Ba₅Sc₂NbO₉Br₂ [P4mm] by r²SCAN+rVV10 => bulk modulus B_0 76 GPa
BaTiN2 [P21/c] by r2SCAN meta-GGA => bulk modulus B_0 76 GPa
RbInO₂ [Pna2₁] by r2SCAN meta-GGA => bulk modulus B_0 43 GPa
NbW₂B [Pmmn] by r2SCAN meta-GGA => bulk modulus B_0 300 GPa